Simulation summary

the gas-phase reaction cyclo[C(CH3)(SiI3)CHCHCHCH] → cyclo[C(CH3)(SiI2)CHCHCHCH] + I was studied in PBE0-D3(BJ) (remark: not checked against measurements), where its ΔH_298K of reaction equals 282.5 kJ/mol and its molar reaction entropy at 298 K, 1 bar equals 147 J/(mol K).